DFT results

Compound & Space group & Case & Theory & Remark & Result \\
\hline
InPS2Te2 & C2 & -3% biaxial strain in the (001) plane, other dimensions held & PBE+D3(BJ) & - & mean distance to the nearest neighbour 2.305 Å; shortest distance from Te to its first shell of neighbours 2.516 Å; longest distance from Te to its first shell of neighbours 2.761 Å \\
Pt2NiCuAl4 & Amm2 & +4.5% shear strain between [001] and [010] & GGA-PBE & - & mean distance to the nearest neighbour 2.554 Å; shortest distance from Pt to its first shell of neighbours 2.587 Å; longest distance from Pt to its first shell of neighbours 3.087 Å \\
ZnCdNBr & #160 & with the lattice vectors of MgZnNBr & PBE+D3(BJ) & - & mean distance to the nearest neighbour 2.321 Å; mean distance from the Cd site to its 3 nearest neighbours 2.356 Å \\
NbZrN2 & #156 & sheared by +0.75% between the [1-100] and [0001] axes & DFT-LDA & - & mean distance to the nearest neighbour 2.024 Å; shortest distance from N to its first shell of neighbours 1.978 Å; longest distance from N to its first shell of neighbours 2.119 Å \\
Pd2CaP2 & #139 & with the lattice vectors of CaPd2As2 & GGA-PBE & - & mean distance to the nearest neighbour 2.635 Å; mean distance from the P site to its 5 nearest neighbours 2.536 Å \\
FeTiH2 & #65 & -2.4% (001) biaxial strain, out-of-plane dimension fixed & GGA-PBE & - & mean distance to the nearest neighbour 1.804 Å; shortest distance from H to its first shell of neighbours 1.734 Å; longest distance from H to its first shell of neighbours 1.940 Å \\
WTiYbO6 & #99 & with the lattice vectors of YbHfWO6 & GGA-PBEsol & doubtful & mean distance to the nearest neighbour 1.944 Å \\
MoWS4 & - & free-standing 2D crystal, isotropic in-plane strain of +2% & GGA-PBEsol & - & mean distance to the nearest neighbour 2.407 Å; height between the outermost atoms 3.084 Å; shortest distance from W to its first shell of neighbours 2.403 Å; longest distance from W to its first shell of neighbours 2.411 Å \\
In3P2As & #156 & +1.5% (0001) biaxial strain, out-of-plane dimension fixed & DFT-LDA & - & mean distance to the nearest neighbour 2.556 Å; shortest distance from As to its first shell of neighbours 2.604 Å; longest distance from As to its first shell of neighbours 2.620 Å \\
VHfCa2O6 & #123 & with the lattice vectors of Ca2TiVO6 & GGA-PBEsol & - & mean distance to the nearest neighbour 2.009 Å; mean distance from the Hf site to its 6 nearest neighbours 1.932 Å \\
vanadium pentoxide (V2O5) & - & free-standing 2D crystal, εxx = +3%, other strain components zero, x ∥ shortest lattice vector & GGA-PBE & - & mean distance to the nearest neighbour 1.708 Å; height between the outermost atoms 4.354 Å; shortest distance from V to its first shell of neighbours 1.573 Å; longest distance from V to its first shell of neighbours 1.573 Å \\
Pt3PdGeSi3 & Pm & +2% uniaxial strain along [010], other dimensions held & r2SCAN meta-GGA & - & mean distance to the nearest neighbour 2.437 Å; shortest distance from Pt to its first shell of neighbours 2.413 Å; longest distance from Pt to its first shell of neighbours 3.050 Å \\
Ni4GeSi3 & #146 & +3% (10-10) biaxial strain, out-of-plane dimension fixed & GGA-PBE & - & mean distance to the nearest neighbour 2.409 Å; shortest distance from Ge to its first shell of neighbours 2.508 Å; longest distance from Ge to its first shell of neighbours 2.593 Å \\
Zr2TlC & P63/mmc & +3% biaxial strain in the (11-20) plane, other dimensions held & GGA-PBEsol & - & mean distance to the nearest neighbour 2.537 Å; shortest distance from C to its first shell of neighbours 2.298 Å; longest distance from C to its first shell of neighbours 2.333 Å \\
WSiC2 & P63mc & -4.5% uniaxial strain along [0001], other dimensions held & GGA-PBE & - & mean distance to the nearest neighbour 1.909 Å; shortest distance from Si to its first shell of neighbours 1.864 Å; longest distance from Si to its first shell of neighbours 1.889 Å \\
SnNbSSe3 & - & free-standing 2D crystal & GGA-PBE & - & mean distance to the nearest neighbour 2.556 Å; height between the outermost atoms 3.203 Å; lattice constant a 3.694 Å; lattice constant b 6.732 Å; mean distance from the Nb site to its 6 nearest neighbours 2.608 Å \\